First-principles data

A (111)-oriented surface of AlNiSi [F-43m] was studied in r2SCAN, where its barrier to splitting gaseous H2 in r2SCAN equals 0.06 eV, its transition-state energy for splitting H2 in r2SCAN equals 0.06 eV and its energy of H2's fragments side by side in r2SCAN equals -0.97 eV.

The (101) surface of marcasite-type RuAs2 [Pnnm] was studied in r2SCAN, where its barrier to splitting gaseous H2 in r2SCAN equals 0.59 eV, its barrier to splitting adsorbed H2 in r2SCAN equals 1.20 eV, its transition-state energy for splitting H2 in r2SCAN equals 0.59 eV, its adsorption energy of whole H2 in r2SCAN equals -0.61 eV and its energy of H2's fragments side by side in r2SCAN equals -0.62 eV.